Computed values

Calculations on the Mn solute atom at the (111) surface of copper (No. 225) (Mn_ad attached to the A step, unreconstructed (557) vicinal with 12.4 Å wide terraces, step coverage 1 Mn per 7.6 Å) with r2SCAN+rVV10 on rescaled PBEsol geometries yield a magnetic moment on the Mn atom of 4.3 μB.
With optB86b-vdW on r2SCAN geometries, we obtain for a substitutional Mn impurity at the Ti site (MnTi) in dititanium nitride (No. 136) a magnetic moment on the Mn atom of 1.91 μB.
With RPBE on r2SCAN geometries, we obtain for Mn diffusing interstitially in tantalum carbide (No. 225) a magnetic moment of the manganese atom in the minimum-energy configuration of 1.03 μB.
Calculations on Mn diffusing interstitially in titanium carbide (No. 225) with RPBE on r2SCAN geometries yield a magnetic moment of the manganese atom in the minimum-energy configuration of 1.10 μB.
With r2SCAN, we obtain for the Mn-H pair (Mn on Al's site and interstitial H) in Al (Fm-3m) (108-site supercell, 3.35 Å apart, sharing 2 host neighbours, H beside 4 Al) a magnetic moment on the Mn atom of 3.22 μB and a magnetic moment on the H atom of 0.00 μB.
Calculations on Mn on Sc's site at the superlattice intrinsic stacking fault on (111) in Al3Sc (Pm-3m) (with a shift of 1/3[-1-12]) with r2SCAN yield a magnetic moment of the manganese atom on the lattice site closest to the fault of 3.53 μB and a μ(Mn) far from the fault of 3.49 μB.